β-silicon nitride, C(Si)–Ti(Si) complex, charge +1, C1 symmetry, local vibrational mode: the 2nd highest of 2 | DFT-r2SCAN | share of the mode's kinetic energy (on the defect's C) 0.62 | share of the mode's kinetic energy (on an N 1.39 Å from the defect's C, the higher in share of 2 such) 0.14 | share of the mode's kinetic energy (on an N 1.39 Å from the defect's C, the lower in share of 2 such) 0.11 | angle of the motion from the c axis (for the defect's C) 56 degrees
H2 adsorbed on Ru(0001) already carrying 7.9 O adatoms per square nanometre, slab area 1.02 × 10⁻¹⁴ cm² per cell | RPBE//rev-vdW-DF2 (remark: the same calculation in rev-vdW-DF2 missed its lab check on clean surfaces; it may split as it lands) | change in adsorption energy from the clean surface (positive if weaker) 0.16 eV
In2O3 in the amorphous phase, O atom (bonded to 3 In; 3.46 Å from the defect) at an O vacancy holding two H (charge 0; as two H on metals; the missing O was bonded to 4 In; nearest metals In at 2.0 Å, In at 2.1 Å, In at 2.9 Å, In at 3.2 Å and In at 3.6 Å) | HSE06 on r2SCAN geometries (remark: such values missed their lab check; a learned potential made the glass; the structure isn't a minimum in HSE06) | quadrupole coupling C_Q of ¹⁷O 4.59 MHz
freestanding (001)-oriented HfO2 thin film 6 cation layers thick, cut from the ferroelectric orthorhombic Pca2_1 phase, polar axis c, 1×2 cell, with 2 × (OH⁻ added on the positive face and H⁺ added on the negative face), doped with 1 Nb for Hf and 1 N for O per 52 Å² cell, dopants in the outermost cation layer at the polarization's positive face | r2SCAN+rVV10 (remark: not checked against measurements; includes a lasting rearrangement of the host; sensitive to the arrangement of H) | change on doping in the vacuum-level step (polarization's positive face minus polarization's negative face) -0.56 eV
ZnInGaO4 (indium gallium zinc oxide) in #160, Cd(Ga) | DFT-r2SCAN | Bader charge of the Cd atom (defect charge -1) 1.27 e
Al8Mo3 in #12, Al(Mo), multiplicity 2, point group 2/m at the site, lattice parameter β of 101 degrees | r2SCAN + dilute-defect thermodynamics with r2SCAN vibrations (remark: not checked against measurements; uses lower magnetic states in which it wasn't relaxed) | log10 of the equilibrium concentration per lattice site at 400 °C (stoichiometric crystal) -23.5 | log10 of the equilibrium concentration per lattice site at 400 °C (0.2 at.% excess Al) -11.8 | log10 of the equilibrium concentration per lattice site at 400 °C (0.2 at.% excess Mo) -34.4
amorphous Al2O3 with 7.2 OH per nm², reaction Ti(NMe2)4 → TiC8H24N4(H)* (in which the surface's O-H bond parts, with what it took from the surface in brackets; Ti(NMe2)4 = tetrakis(dimethylamido)titanium), 1.11 nm² cell, gas at 10 Pa | transition-state theory on optB88-vdW//r2SCAN+rVV10 (remark: r2SCAN+rVV10 missed its lab check on sticking probabilities; no saddle was found; one patch of a glass that a learned potential made; the product can fall back, so it assumes a further step that takes 1 s; the slab has a lower form) | log10 of the net rate per site in s⁻¹, ignoring competing reactions (150 °C) 4.2 | log10 of the net rate per site in s⁻¹, ignoring competing reactions (250 °C) 2.0 | log10 of the net rate per site in s⁻¹, ignoring competing reactions (350 °C) -1.2 | log10 of the net rate per site in s⁻¹, ignoring competing reactions (450 °C) -3.6
bare Mo(110), reaction SiH3(NiPr2) → SiH3* + NiPr2* (SiH3(NiPr2) = (diisopropylamino)silane) at a full inhibitor layer of butanethiol (bound by BuSH → C4H9S* + ½ H2; 5.9 per nm²), 1.54 nm² cell, gas at 10 Pa | transition-state theory on r2SCAN+rVV10 (remark: not checked against measurements; a structure isn't fully relaxed; from a constrained structure, not a true saddle; the inhibitors move aside, over an unknown barrier; with estimated vibrations) | log10 of the prefactor of the reaction from the adsorbed state in s⁻¹ (250 °C) 12.0 | log10 of the rate constant of the reaction from the adsorbed state in s⁻¹ (250 °C) -45.1
T-phase (P4mm) PbTiO3 (001) layer between two grounded Ir (001) contacts, 17 cation planes thick, ending in TiO2, fcc Ir strained to fit the film, abrupt single-domain model | RPBE on r2SCAN+rVV10 geometries (remark: the same calculation in r2SCAN+rVV10 missed its lab check; carriers spilled into the film in r2SCAN+rVV10, so barriers and fields reflect a pinned band edge, not the interface; includes any change in the interface's bonding) | change in the electron barrier on polarization switching (pointing away from the electrode minus toward it) 0.75 eV
β-gallium oxide in #12, Al(Ga)–O(i) complex, charge +1, spin 1/2, on the Ga site with 6 O at a mean 2.00 Å, about C1 symmetry, nucleus: Al with 6 O at 1.84 to 1.98 Å, part of the defect, 1.91 Å from the atom with the most spin | PBEsol on HSE06 geometries (remark: the isotropic part lacks core polarization) | isotropic ²⁷Al hyperfine coupling a -3.90 MHz | axial ²⁷Al hyperfine coupling b (A∥ = a + 2b) 1.47 MHz
aqueous conversion of [Pb(NO3)(OH)(H2O)2] (roughly square pyramidal, singlet, ligand bound by 2 O) to [Pb(NO3)(OH)] (trigonal pyramidal, singlet, ligand bound by 2 O), balanced by liquid water; ligand, in any protonation state: nitrate | PBE0-D3(BJ)/SMD//B3LYP-D4 with no outer waters (remark: not checked against measurements) | standard Gibbs energy change at 25 °C -3.0 kJ/mol
surface reaction WH2* + H* ⟶ WH* + H2* on the W(110) slab | r2SCAN+rVV10//rev-vdW-DF2 (remark: this method puts whole depositions too far uphill) | reaction energy (each species adsorbed separately) 1.43 eV
H-precovered Si0.75Ge0.25(001)-(2×1), reaction site excepted, reaction SiHCl3(g) → SiHCl2* + Cl* (dissociative adsorption) at the two atoms of one dimer (bare Si and bare Si), slab model with a 2.41 nm² lateral cell | transition-state theory on RPBE//r2SCAN+rVV10 (remark: r2SCAN+rVV10 missed its lab check on barriers; one random arrangement of the alloy) | log10 of the rate of crossing the barrier in s⁻¹ (from the gas at 1 Torr, per free site, 400 °C) -2.7 | log10 of the rate of crossing the barrier in s⁻¹ (from the gas at 1 Torr, per free site, 600 °C) -1.8 | log10 of the rate of crossing the barrier in s⁻¹ (from the gas at 1 Torr, per free site, 800 °C) -1.1 | log10 of the rate of crossing the barrier in s⁻¹ (from the gas at 1 Torr, per free site, 1000 °C) -0.6
gas-phase dissociative ionization e⁻ + GeH2(thf) → GeH2⁺ (as loosely held pieces) + THF + 2 e⁻, thf: tetrahydrofuran | CCSD(T)//ωB97X-D3(BJ) (remark: not checked against measurements) | thermochemical threshold energy at 0 K 9.66 eV
P21/c HfO2 with 6.25% of the cations replaced by Gd, charge-balanced by O vacancies at 1.56% site concentration, epitaxially strained to the (111) plane of the polar phase at +1% biaxial strain, in its own lowest-energy orientation, single Hf30Gd2O63 SQS | r2SCAN+rVV10 (remark: the monoclinic phase is strongly distorted) | volume per cation site 35.65 Å³ | mean in-plane stress (positive if tensile) 5.3 GPa
uncovered (111) face of copper, band of the bend of NH bonded to C and two Cu (the highest in wavenumber of 4 such; one mode per cell) at the reacting site after the step aniline → NHPh* + H* (aniline dissociates at a bond to H), computational cell 0.9 nm² in area | DFT-PBEsol (remark: not checked against measurements; the product may have lower forms) | infrared intensity (per cell, field normal to the surface) 5.7 km/mol
C54 TiSi2 in Fddd, O migration by the interstitial mechanism, path: the lowest for long-range travel along one line | DFT-r2SCAN (remark: a rival form or path lies close; not checked against measurements) | lowest principal value of the saddle's elastic dipole less the ground state's orientation average (positive if it expands the crystal) -9.4 eV | middle principal value of the saddle's elastic dipole less the ground state's orientation average (positive if it expands the crystal) 2.5 eV | highest principal value of the saddle's elastic dipole less the ground state's orientation average (positive if it expands the crystal) 9.2 eV
gas-phase dissociative electron attachment e⁻ + Hf(NMe2)3(OEt) → Hf(NMe2)2(OEt) + NMe2⁻ | r2SCAN-D4//ωB97X-D3(BJ) (remark: not checked against measurements) | thermochemical threshold energy at 0 K 3.42 eV
wurtzite GaN in P63mc, Si on Ga's site next to a vacancy of Ga, charge 0, spin 1, about C1 symmetry, nucleus: Ga with 4 N at 1.92 to 1.95 Å, 1.92 Å from the atom with the most spin | r2SCAN on HSE06 geometries (remark: the ground state is unsure; the isotropic part lacks core polarization; in a test radical the isotropic part was over 25% off the all-electron value) | isotropic ⁶⁹Ga hyperfine coupling a -51.9 MHz | axial ⁶⁹Ga hyperfine coupling b (A∥ = a + 2b) 0.55 MHz
*HCN → *CH + *N over Ni(111) | optB88-vdW//rev-vdW-DF2 (remark: not checked against measurements) | reaction energy (each species adsorbed separately) 0.04 eV
a-In-Zn-O (cation ratio In:Zn = 5:1), 14 O atoms (those within 4 Å of the defect) at an O vacancy (charge 0; the missing O was bonded to 3 In and 1 Zn; nearest metals In at 1.8 Å, Zn at 2.4 Å, In at 2.6 Å, In at 2.7 Å and In at 3.0 Å) | DFT-r2SCAN (remark: not checked against measurements; a learned potential made the glass; it may ionize in a larger cell) | mean initial-state O 1s binding-energy shift (relative to the same atoms without the defect) 0.13 eV
Be atom inserted into amorphous Si3N4, charge: 0, configurational average over supercells | DFT-r2SCAN (remark: not checked against measurements; a learned potential made the glass; the guest binds to a flaw of the glass in some cells; a lower path may be missing) | barrier to migrate 10 Å from its lowest site 3.20 eV
an extra Ru atom in amorphous TaN, relaxed from the largest voids, mean over sites | DFT-r2SCAN (remark: a learned potential made the glass) | Bader charge of Ru (at rest) -0.23 e | Bader volume of Ru (at rest) 17.0 Å³ | magnetic moment of Ru (at rest) 0.0 μB | distance from Ru to its nearest atom (at rest) 2.06 Å
otherwise hydrogen-terminated Si(001) 2x1 surface, reaction Cl* + H* → HCl(g) (recombinative desorption) at the two atoms of one dimer (Si-Cl and C-H), slab model with a 2.36 nm² lateral cell | transition-state theory on RPBE//r2SCAN+rVV10 (remark: r2SCAN+rVV10 missed its lab check on barriers; a lower path may exist; the products lie above the transition state) | log10 of the rate constant of crossing the barrier in s⁻¹ (400 °C) -4.9 | log10 of the rate constant of crossing the barrier in s⁻¹ (600 °C) -0.5 | log10 of the rate constant of crossing the barrier in s⁻¹ (800 °C) 2.2 | log10 of the rate constant of crossing the barrier in s⁻¹ (1000 °C) 4.1